DFT results

* V3TlO8 in P21/m, #11: hybrid DFT (HSE06) calculated electronic band gap 2.86 eV
* Y2HgO4 in C2/m: hybrid DFT (HSE06) total magnetic moment per atom 0.00 μB per atom
* Ni2ThSi2 in P4/nmm, #129: DFT (r2SCAN) total magnetic moment per atom 0.00 μB per atom
* ordered ZnSe0.75S0.25 in P-43m, #215, F_i: the study of a defect in DD-RSH-CAM (with r2SCAN's lattice and size correction) donor level below the CBM (DD-RSH-CAM) 2.63 eV, DD-RSH-CAM acceptor transition level of the defect relative to the valence band maximum 0.60 eV, DD-RSH-CAM energy separation between the deepest defect level and the nearer of the VBM and CBM 0.60 eV
* BiIn2Te(01-12) in R-3m, #166: DFT (r2SCAN) surface formation energy 0.42 J/m^2
* Al3Ga12BP16 in I-43m, #217: r2SCANh mean atomic volume 19.6 Å^3/atom
* Be2AuTi2(301) in P4/mbm, #127: DFT (PBEsol) surface formation energy 2.55 J/m^2
* FeGeSi30(131) in P1, #1, treated as non-magnetic: DFT (r2SCAN) (remark: may be polar) surface formation energy 1.55 J/m^2
* Zn3Pd in Pm-3m, #221: DFT (r2SCAN) shear modulus G 38 GPa, Young's modulus E 105 GPa
* MgBeTe2 in I-42d, (102) surface: DFT (r2SCAN) (remark: on (102), next to Be and Te) ΔE‡_diss from H2(g) (r²SCAN) 1.272 eV
* Ba2ZnMoO6 in Fm-3m: r2SCAN+U compression modulus 141 GPa
* BaYCuS3 in Cmcm: r2SCAN+rVV10 mean atomic volume 22.8 Å^3/atom